the gas-phase dissociative ionization e⁻ + InH2(hmds) → InH2⁺ + hmds + 2 e⁻, hmds: bis(trimethylsilyl)amido by ωB97M-V//ωB97X-D3(BJ) (remark: not checked against measurements) → Eth (thermochemical, 0 K) 10.18 eV
appearance of O⁺ from gaseous ReO3(OH) under electron impact (co-products: ReO2(OH) + 2 e⁻) by PBE0-D3(BJ)//ωB97X-D3(BJ) (remark: not checked against measurements) → Eth (thermochemical, 0 K) 19.73 eV